DFT results

Q: What does RPBE//rev-vdW-DF2 give for the reaction Rh(CH2CHCH2)(CO)2* → Rh(CH2CHCH2)(CO)* + CO* on Si-terminated MnP-type RhSi(011) (axes b < a < c) precovered with 20.2 Rh per nm² (cell cross-section 1.58 nm^2) (remark: the surface itself rearranges; the clean surface's value is doubtful; it binds differently on the clean surface; the top lies below the separated reactants or products)?
A: The change in apparent activation energy relative to the clean surface, both measured from the gas phase is -2.00 eV.

Q: What does LAK on r²SCAN geometries give for a Zn atom (bonded to 3 O and 1 H; to 4 O without the defect; 1.87 Å from the defect) at an O vacancy holding two H (charge 0; as two H on metals; the missing O was bonded to 1 In and 3 Zn; nearest metals Zn at 1.8 Å, In at 1.9 Å, Zn at 2.0 Å, Zn at 3.2 Å and Zn at 3.2 Å) in low-density a-InGaZnO4 model with ρ = 4.75 g·cm⁻³ (remark: such values missed their lab check; a learned potential made the glass; includes a lasting rearrangement of the glass)?
A: The electric quadrupole interaction constant C_Q(⁶⁷Zn) is -34.0 MHz.

Task: estimate the r²SCAN on HSE06 geometries result for Ca on Al's site next to a vacancy of O in alpha-Al2O3 [R-3c] (charge 0, spin 1/2, about C1 symmetry, nucleus: O with 4 Al at 1.87 to 2.04 Å, 1.95 Å from the atom with the most spin).
Answer: ¹⁷O NQCC 1.40 MHz and N↑ − N↓ in the atom's Voronoi cell 0.032 electrons

Q: What does hybrid DFT (HSE06) give for the O interstitial near the SiO2/4H-SiC(11-20) interface (located 0.8 Å inside the amorphous SiO2 layer from interface 1, coordinated by 2 Si at charge 0 and by 2 Si at charge -2, Fermi level set to the 4H-SiC VBM, chemical potential from the O2 molecule) (remark: one site in one model; includes a wider rearrangement of the stack; the defect moves or rebonds away from this site; not converged with the cell's size; its depth differs with its charge; not checked against measurements)?
A: The formation energy for a defect charge of -2 is 3.39 eV.

Q: What does optB86b-vdW on r²SCAN geometries give for beryllium diffusion via vacancies in Ir [Fm-3m, cubic] (substitutional on the Ir site, paired with V_Ir) (remark: not checked against measurements)?
A: The activation energy for migration in three dimensions is 1.69 eV, the peak energy of the highest impurity–vacancy exchange step, measured from the most strongly bound impurity–vacancy pair is 0.22 eV and the impurity–vacancy binding energy (positive if attractive) is -0.09 eV.

Q: What does r²SCAN+rVV10 give for the reaction Ni* + PF3(g) → Ni(PF3)(g) at the added Ni atom (originally bonded to 3 Ni) on adatom on Ni(111) (1.30 nm^2 surface supercell) (remark: not checked against measurements)?
A: The overall ΔE per removed atom is 1.79 eV.

Q: What does r²SCAN+rVV10 give for perovskite BaTiO3 with 4 Y for Ba and 4 Al for Ti in 8 formula units (one quasi-random cell, stress-free) (remark: not checked against measurements)?
A: The energy of formation from the perovskites, 0.5 BaTiO3 + 0.5 YAlO3 is 467.0 meV per formula unit.

Q: What does RPBE give for bulk diffusion of Sc in Ru (remark: the same calculation in r2SCAN missed its lab check)?
A: The relative energy of substitutional Sc, referenced to the most stable Sc state there is 0.00 eV and the energy of the Sc_Ru–V_Ru pair relative to the most stable Sc state there is 2.32 eV.

Task: estimate the DFT (r2SCAN) result for a sulfur-vacancy complex (VGe–SGe) in diamond-cubic Ge (lowest-energy structure taken separately for each charge) (remark: the spin is unsure).
Answer: defect relaxation volume for q = 0 -15.3 Å^3, formation energy sensitivity to equibiaxial tensile strain in the (001) plane for the defect with charge 0, ∂E_form/∂ε 89 meV/%, minimum ∂E_form/∂ε over orientations, uniaxial tension along [110] with lateral relaxation, charge state 0 3 meV/% and dE_f/dε for uniaxial stress ∥ [110] (ε > 0 in tension, q = 0, max. over orientations) 85 meV/%

Q: What does rev-vdW-DF2 give for CHCHCHCHCH/Pt(111)?
A: The adsorbate net charge from Bader charge analysis is -0.04 e, the work-function difference between the surface with and without the adsorbate, one adsorbate per 1.29 nm² is -0.97 eV and the upper end of the adsorbate's harmonic vibrational spectrum is 3068 cm⁻¹.

Task: estimate the DFT (r2SCAN) result for the vacancy–molybdenum complex (VIn–MoIn) in c-In2O3 (on In bonded to 6 O at 2.19 Å on average and In bonded to 6 O at 2.19 Å on average, magnetization 1 μB per cell at charge +3 and 0 μB per cell at charge +2) (remark: one charge is never the lowest (negative U); a lower electronic state was found; the host also self-traps holes; from an extrapolated curve; such barriers missed their lab check, and real ones can be far lower).
Answer: classical hole capture barrier at charge +2 from the configuration coordinate diagram 0.07 eV and activation barrier for capture of a hole at charge +2, Marcus model 0.07 eV

Task: estimate the transition-state theory on r²SCAN+rVV10 result for a W monomer on bare AlN(10-10) (remark: this method missed its lab check on barriers; assumes that the spin changes freely along the path).
Answer: rate constant k_hop(25 °C) per path, second easiest direction 6.3e-22 s⁻¹, rate constant k_hop(100 °C) per path, second easiest direction 5.5e-15 s⁻¹, rate constant k_hop(250 °C) per path, second easiest direction 4.6e-07 s⁻¹ and rate constant k_hop(400 °C) per path, second easiest direction 0.011 s⁻¹

Task: estimate the DFT (r2SCAN) result for the 96 O atoms in amorphous Ga-Zn oxide (Ga:Zn = 2:1) (defect-free, quenched sample 4) (remark: not checked against measurements; a learned potential made the glass).
Answer: σ of the initial-state O 1s CLS over atoms 0.39 eV, minimum initial-state O 1s binding energy shift relative to the mean -0.97 eV and highest initial-state O 1s binding energy minus the mean for the same atoms 1.01 eV

Task: estimate the rev-vdW-DF2 result for the band of the antisymmetric deformation of CH3 bonded to N (12 modes per cell) at the reacting site after the step Zr-O-H* + Hf(NMe2)4 → Zr-O-Hf(NMe2)3* + HNMe2 (earlier: ZrCl4 binds at O-H and loses Cl as HCl, then H2O replaces the grafted group's Cl with OH, releasing HCl (three times)) on α-cristobalite SiO2(101) with 4.9 single silanols per nm² (1.6 nm² cell) (remark: such values missed their lab check in r2SCAN+rVV10; the product may have lower forms).
Answer: intensity-weighted band center in the harmonic approximation 1431 cm⁻¹

Task: estimate the DFT (r2SCAN) result for interstitial W in monoclinic HfO2 [P21/c] (net spin 1 μB at charge +3 and 0 μB at charge +2) (remark: such energies were too low in their lab check).
Answer: vertical photoluminescence energy for electron capture at charge +3 1.38 eV and E_abs for electron photoemission to the conduction band from q = +2 (vertical) 3.00 eV

Task: estimate the DFT (r2SCAN) result for interstitial platinum (Pt_{i}) in sinoite (Si2N2O) (in the lowest-lying minimum on its diffusion path) (remark: a rival form or path lies close; not checked against measurements).
Answer: algebraically smallest eigenvalue of Pij, the elastic dipole tensor, in the 0 charge state (positive if the crystal expands) 3.3 eV, P2 (q = 0), elastic dipole tensor eigenvalue with P1 ≤ P2 ≤ P3 (positive for expansion) 5.1 eV and maximum eigenvalue of the elastic dipole tensor Pij for q = 0 (positive = expansive) 7.2 eV

Task: estimate the DFT (r2SCAN) result for a Ga atom (bonded to 4 O; 3.15 Å from the defect) at an O vacancy (charge +2; the missing O was bonded to 2 In and 1 Zn; nearest metals Zn at 2.2 Å, In at 2.6 Å, In at 2.6 Å, Zn at 2.9 Å and In at 3.1 Å) in a-In–Ga–Zn–O with cation ratio In:Ga:Zn = 3:1:2 (remark: such values missed their lab check; a learned potential made the glass).
Answer: C_Q(⁷¹Ga) -10.1 MHz and ηQ 0.60

Task: estimate the r²SCAN + T-matrix and Boltzmann transport result for Cl on C's site in 4H-SiC [P63mc] (4H polytype, hexagonal (h) C site, charge -1, no free-carrier scattering, 1e20 defects/cm³, averaged over directions) (remark: this method missed its lab check on dopants that give free carriers; the defect's scattering is probably a little low).
Answer: reduction in lattice thermal conductivity at 300 K 50 % and excess thermal resistivity at 300 K 2.3 m K/kW

Q: What does r²SCAN on HSE06 geometries give for Mo on C's site in C [Fd-3m] (charge -1, spin 1/2, about D2d symmetry, nucleus: C with 4 C at 1.52 to 1.54 Å, 5.06 Å from the atom with the most spin, mean of 4 alike)?
A: The N↑ − N↓ in the atom's Voronoi cell is 0.001 electrons.

Task: estimate the DFT (r2SCAN) result for Mo on Ba's site in rhombohedral BaTiO3 [R3m] (remark: the spin is unsure).
Answer: unpaired-spin count for q = +4 0.0, unpaired-spin count for q = +3 1, unpaired-spin count for q = +2 2 and unpaired-spin count for q = +1 3

Q: What does DFT (r2SCAN) give for polar orthorhombic (Pca21) ZrO2 with Lu on 6.25% of the cation sites and compensating vacancies on 1.56% of the O sites ((001) film, +2% biaxial strain, Zr30Lu2O63 SQS cell, homogeneous polarization switching with polar and spacer layers interchanged) (remark: not checked against measurements)?
A: The ΔEsw (switching barrier) is 11.7 meV per formula unit, the E_reversed − E_initial (dopants fixed in place) is 6.4 meV per formula unit and the spontaneous polarization Ps (half the switched charge along c) is 38.2 μC/cm2.

Task: estimate the DFT (r2SCAN) result for an In atom (neighbours O at 2.09, 2.12, 2.12, 2.20, 2.22 and 2.62 Å; nearest metal Ga at 2.93 Å; 3.94 Å from the defect) at an O vacancy with one H 3.3 Å away (charge 0; as H on metal; the missing O was bonded to 3 Ga; the metals nearest to the vacant site are Ga at 1.4 Å, Ga at 1.8 Å, Ga at 2.2 Å, Ga at 3.2 Å and Ga at 3.6 Å) in amorphous In-Ga oxide (In:Ga = 1:5) (remark: not checked against measurements; a learned potential made the glass; this method's Ga and In couplings were 30 to 70% too small in two measured radicals; the isotropic part lacks core polarization; this form is never the stable one in HSE06).
Answer: isotropic hyperfine parameter a for In-115 40.8 MHz, ¹¹⁵In hyperfine coupling tensor principal component (smallest in magnitude) 40.4 MHz, intermediate-magnitude principal value of the ¹¹⁵In hyperfine tensor 40.6 MHz and largest-magnitude eigenvalue of the In-115 hyperfine matrix 41.3 MHz

Task: estimate the r²SCAN with half a core hole result for an O atom (of a hydroxyl; neighbours Ga at 1.86 Å (which has 4 O), In at 2.09 Å (6 O); H at 1.034 Å; 1.03 Å from the defect) at interstitial H (charge +1; as a hydroxyl; nearest metals Ga at 2.5 Å, Ga at 2.5 Å, In at 2.6 Å, Ga at 2.7 Å and In at 3.1 Å) in a-In–Ga–Zn–O with cation ratio In:Ga:Zn = 2:2:1 (spectrum broadened by 1 eV, photon energies calibrated using the experimental ZnO peak) (remark: such values missed their lab check; a learned potential made the glass).
Answer: oxygen K-edge XAS onset (0.25 Mb cross-section threshold) 533.44 eV, intensity-weighted mean energy of the O K-edge absorption (528–548 eV) 540.44 eV, X-ray absorption peak energy Ep (O K edge, 1st of 3 peaks) 538.1 eV, O K-edge XAS peak position (peak 2 of 3) 540.9 eV and photon energy at the 3rd of 3 O K-edge absorption maxima 543.0 eV

Q: What does DFT (r2SCAN) give for an O atom (bonded to 1 In and 2 Zn; 2.97 Å from the defect) at an O vacancy holding two H (charge +2; as one H on metal and a hydroxyl; the missing O was bonded to 2 Ga and 1 Zn; nearest metals Ga at 1.8 Å, Ga at 1.9 Å, Zn at 2.6 Å, Zn at 3.2 Å and Ga at 3.4 Å) in a-In–Ga–Zn–O with cation ratio In:Ga:Zn = 1:3:6 (remark: not checked against measurements; a learned potential made the glass; without the cell's charged background, about 0.2 eV higher per unit of positive charge; with the core hole its sign may differ)?
A: The ΔEB(O 1s, initial state) with respect to the pristine-film O average is -0.42 eV and the O 1s BE shift (initial state only, same atom, defective minus pristine) is 0.13 eV.

Task: estimate the PW6B95-D3(BJ)//ωB97X-D3(BJ) result for the encounter complex of SnCl4 and HN(CH3)2 in the gas-phase protolysis yielding Sn(N(CH3)2)Cl3 and HCl (calculated as a singlet) (remark: not checked against measurements).
Answer: 298 K enthalpy referenced to the isolated reactants -75.4 kJ/mol

Q: What does r²SCAN molecular dynamics give for the recoil ejection of GeCl from the surface of Si0.5Ge0.5(100)-(2×1), with one Cl on each dimer atom (kick 50° from the outward normal at a random open azimuth to the group GeCl as a whole, which has 2 Ge-Ge and 1 Ge-Si bonds to the surface and whose Ge lies 2.05 Å below the highest atom, 1.22 nm² cell at 0 K, one trajectory after a recoil of 8.153 eV)?
A: The normal component of the GeCl kinetic energy after 22.01 fs is 2.75 eV, the normal component of the GeCl kinetic energy after 48.74 fs is 1.56 eV, the normal component of the GeCl kinetic energy after 77.84 fs is 1.30 eV, the normal component of the GeCl kinetic energy after 111.41 fs is 1.23 eV, the normal component of the GeCl kinetic energy after 149.15 fs is 1.16 eV and the normal component of the GeCl kinetic energy after 180.83 fs is 1.17 eV.

Q: What does r²SCAN+rVV10 give for a single N adatom on bare CoSi2(111), ending in a Si-Co-Si trilayer?
A: The shortest distance to an Si atom at the most stable adsorption site is 1.70 Å, the elevation above the unadsorbed surface's outermost atom at the energetically lowest site is -0.15 Å, the Bader charge in the ground-state adsorption site is -1.96 e and the adatom local spin magnetic moment, magnitude, by Hirshfeld analysis at the energetically most favourable site is 0.00 μB.

Q: What does DFT (r2SCAN) give for a free-standing wire, 0.94 nm across and running along [100], of ZrAl3 [I4/mmm, tetragonal] (D0_23, 16-atom axial repeat (Al12Zr4))?
A: The fractional coordination loss 1 − ⟨Z⟩/Z_bulk of the ideal cut (neighbors within 3.4 Å) is 31 % and the ratio of undercoordinated to total atoms Nuc/N_tot for the ideal bulk truncation is 88 %.

Q: What does r²SCAN+rVV10 give for a wurtzite AlN(0001) film sandwiched between two Pt(111) electrodes under short-circuit boundary conditions (8 cation planes thick, fcc Pt strained to fit the film, abrupt single-domain model, with 1/3 N removed and 1/3 O added for each outermost cation at its top interface, polarized toward the top interface) (remark: not checked against measurements; an electrode reconstructed)?
A: The Pz(film center)/Pz(bulk) is 98 %.

Task: estimate the harmonic transition-state theory on r²SCAN+rVV10//rev-vdW-DF2 result for the surface reaction AlH2(acac)(ads) → AlH2(ads) + acac(ads) on Al/Ru-terminated RuAl(110) (acac: acetylacetonate) (remark: the same calculation in rev-vdW-DF2 missed its lab check on barriers; only an estimate, as no saddle converged; the slab's lower magnetic state isn't used).
Answer: lg(k_fwd/s⁻¹) at 200 °C -16.5, lg(k_fwd/s⁻¹) at 300 °C -11.8, lg(k_fwd/s⁻¹) at 400 °C -8.5, log₁₀(k_−1/s⁻¹), reverse step, per site with θ = 1 for each reacting adsorbate, T = 300 °C -0.6 and log10 of the reactive sticking probability at 300 °C 0.0

Q: What does r²SCAN+rVV10 give for a bilayer of MoSiGeN4 (N-Ge-N-Mo-N-Si-N from the bottom) on MoSiGeN4 (N-Si-N-Mo-N-Ge-N from the bottom) with its upper layer shifted 1/6 of the cell's long diagonal from AbBcBbA AcCbCcA stacking (sites lettered from the bottom, anions in capitals, AbBcBbA BaAcAaB is at 1/3) (remark: not checked against measurements)?
A: The stacking energy relative to AbBcBbA BaAcAaB is 57.39 meV per unit cell and the interlayer distance between facing atomic planes is 3.107 Å.

Task: estimate the hybrid DFT (HSE06) result for interstitial H near the SiO2/Si(111) interface (5.2 Å into the amorphous SiO2 from interface 1, bonded to 1 H at charge +1, bonded to 1 H at charge -1, Fermi level at the VBM of Si, against H2 molecules) (remark: one site in one model; its rebonding leaves an atom further out short of a bond; the defect moves or rebonds away from this site; not checked against measurements).
Answer: formation energy for a defect charge of +1 0.25 eV, formation energy for a defect charge of 0 0.50 eV and formation energy for a defect charge of -1 1.46 eV